r2SCAN meta-GGA gives In2 O7 Ti2 (C2/m, no. 12) a net magnetic moment μ of 0.00 μ_B/atom.
r2SCAN meta-GGA gives B4 Cr1 Mn1 Nb2 Si1 V4 (P4/mcc, no. 124) a bulk modulus B_0 of 238 GPa.
r2SCAN meta-GGA predicts that O2 Sn1 Zr2 (I4/mmm, no. 139) has a bulk modulus B_0 of 141 GPa.
r2SCAN meta-GGA gives B2 Ba2 F14 Si1(101̄7) (R3, no. 146) a γ_surf of 0.32 J/m².
r2SCAN meta-GGA predicts that O2 Zr1 (Pbcn, no. 60) (spin-restricted) has a density ρ of 5.48 g/cm³ and an energy of cohesion of 7.49 eV per atom. Experiment gives O2 Zr1 (phase not stated) a density of 5.76 g/cm³ and a cohesive energy of 7.6 eV per atom.
r2SCAN+U predicts that Ge1 Mn1 O6 Ti2 (R3, no. 146) has a calculated band gap of 2.02 eV.
DD-r2SCANH with spin-orbit coupling predicts that Ga3 O7 V1 (R3m, no. 160) has an excess of the smallest direct bandgap over the fundamental bandgap at the DD-r2SCANH level of 0.02 eV.
r2SCAN meta-GGA predicts that B2 O5 Si1 (Pbam, no. 55) has a volume per atom of 7.6 Å³ per atom.
PBEsol+DMFT at 600 K, paramagnetic predicts that CuO2 (Pnnm) (double counting: following, bands: pbesol, kelvin: 600) has a maximum persistent local magnetic moment along one axis in the paramagnetic state (DMFT) of 0.88 μ_B and a largest equal-time local moment ⟨m_z²⟩^(1/2) from dynamical mean-field theory (DMFT) of 0.95 μ_B.
r2SCAN+rVV10 gives C12 N20 Y4 (P1, no. 1) (remark: the magnetic order is undecided) a maximum local magnetic moment of 0.13 μ_B, a net magnetization of 0.01 T and a magnitude of the spin polarization at the Fermi level of 53 %.
r2SCAN meta-GGA predicts that Ca5 Fe6 O14 (Cm, no. 8) has a calculated band gap of 2.00 eV.
r2SCAN+DMFT at 600 K with a fixed double counting gives Ge2 Ru6 Sn1 Ti2 V1 (I4/mmm, no. 139) (double counting: fixed, bands: r2scan, kelvin: 600) a smaller of the magnetic-ion shares of the valence and conduction band edge states in DMFT, taken as 0 when no gap exists or a wide band sets it of 0.00 %.
r2SCAN meta-GGA gives Sc6Si (P-1) (remark: the magnetic order is undecided) a net magnetic moment μ of 0.14 μ_B/atom.
r2SCAN meta-GGA predicts that C2 S1 Ti5 (P6₃mc, no. 186) has a density ρ of 4.55 g/cm³, an energy of cohesion of 6.14 eV per atom and a density of states at the Fermi level of 0.527 per eV per atom.
r2SCAN meta-GGA predicts that Mn1 N5 Y4 (C2/m, no. 12) has a maximum local magnetic moment of 2.98 μ_B, a net magnetization of 0.00 T and an energetic preference for ferromagnetism over the lowest-lying alternative ordering of -247.4 meV per magnetic atom.
r2SCAN meta-GGA predicts that Al2 Mg1 O4 (I4̄2m, no. 121) has an energy above the convex hull of competing phases of 193 meV per atom.
r2SCAN0 gives Er1 La3 O17 Sm2 Th5 (R3m, no. 160) a density ρ of 8.71 g/cm³ and an energy above the convex hull of competing phases of 54 meV per atom.
HSE06 with spin-orbit coupling gives B2 H8 Hg3 Te2 (C2, no. 5) a HSE06 direct–fundamental gap difference including SOC of 0.00 eV and a HSE06 energy gap without minus with spin-orbit interaction of 0.16 eV.
r2SCAN+U+rVV10 predicts that YCoTiI7 (C2/m) has a volume per atom of 36.5 Å³ per atom.
r2SCAN+U gives Ge1 Li2 Mn3 O6 (P31m, no. 157) an energy gain of the lowest magnetic state found (collinear or noncollinear) over the trial's own order of 13.6 meV per magnetic atom, an energy gain of noncollinear order at fixed geometry of 15.3 meV per magnetic atom, an angle between the nearest non-collinear spins of 120 deg, a noncollinear stabilization energy relative to the most stable collinear configuration of 13.0 meV per magnetic atom, an energy gain of noncoplanar order over the lowest coplanar or collinear state of 0.0 meV per magnetic atom and an E_FM − E_min (minimum over collinear and non-collinear orders) of 132 meV per magnetic atom.
r2SCAN meta-GGA predicts that Cr1 Ru1 (Pmma, no. 51) has a bulk modulus B_0 of 206 GPa.
HSE06 fit to orders gives Ni1 O6 Os2 (P4₂/mnm, no. 136) (transition: Néel) a Weiss temperature θ from exchange constants fitted to HSE06 spin-configuration energies of -1486 K.
r2SCAN+rVV10 predicts that Hf4 S5 (Pm, no. 6) has a ΔH_f of -1.75 eV per atom.
r2SCAN meta-GGA gives Ca1 Co1 Cr1 Se6 V1 (Cm, no. 8) a density ρ of 5.28 g/cm³, an energy above the convex hull of competing phases of 77 meV per atom, an energy of cohesion of 3.97 eV per atom and a density of states at the Fermi level of 0.25 per eV per atom.